amorphous In-Ga oxide (In:Ga = 1:5), O atom (bonded to 3 Ga at 1.85 to 1.86 Å), defect-free, quenched sample 7 | r2SCAN with semicore states (remark: such values missed their lab check; a learned potential made the glass) | C_Q(¹⁷O): 6.88 MHz
indium gallium oxide (amorphous, 2 In per 1 Ga), O atom (bonded to 2 In and 1 Ga; 3.87 Å from the defect) at interstitial H (charge +1; as a hydroxyl; nearest metals Ga at 2.4 Å, In at 2.6 Å, Ga at 2.7 Å, In at 2.7 Å and Ga at 2.8 Å) | r2SCAN meta-GGA (remark: such values missed their lab check; a learned potential made the glass) | C_Q(¹⁷O): 5.68 MHz | asymmetry parameter of the nuclear quadrupole interaction: 0.12
amorphous In-Ga-Zn oxide (In:Ga:Zn = 3:1:2), O atom (bonded to 3 In and 1 Zn; 3.94 Å from the defect) at interstitial H (charge -1; as a hydroxyl; nearest metals In at 2.5 Å, In at 2.6 Å, Zn at 2.6 Å, Zn at 2.7 Å and Zn at 2.7 Å) | LAK on r2SCAN geometries (remark: such values missed their lab check; a learned potential made the glass; metals trap two of the electrons, and in HSE06 such forms are almost never as stable as charge +1; includes a lasting rearrangement of the glass) | C_Q(¹⁷O): -1.90 MHz
amorphous In-Ga-Zn oxide (In:Ga:Zn = 4:1:1), O atom (bonded to 3 In; 2.64 Å from the defect) at interstitial H (charge +1; as a hydroxyl; nearest metals In at 2.5 Å, In at 2.5 Å, In at 2.8 Å, In at 3.0 Å and In at 3.3 Å) | r2SCAN meta-GGA (remark: such values missed their lab check; a learned potential made the glass) | C_Q(¹⁷O): 4.20 MHz | asymmetry parameter of the nuclear quadrupole interaction: 0.40